DFT results

stannite Cu2HgGeTe4 (space group I-42m) (temperature: 900, bands: hse06) was studied in Boltzmann transport at a constant relaxation time (r2SCAN's bands fitted to HSE06's, with spin-orbit coupling), where its Seebeck coefficient S at 900 K and zero doping equals -106 uV/K.
Within Boltzmann transport at a constant relaxation time (r2SCAN's bands fitted to HSE06's, with spin-orbit coupling), MgSb2Te4 (space group R-3m) (temperature: 900, bands: hse06) is found to have a Seebeck coefficient S at 900 K and zero doping of -81 uV/K.
Within Boltzmann transport at a constant relaxation time (r2SCAN's bands fitted to HSE06's, with spin-orbit coupling), La3Au3Sb4 (space group I-43d) (temperature: 900, bands: hse06) is found to have a Seebeck coefficient S at 900 K and zero doping of -297 uV/K.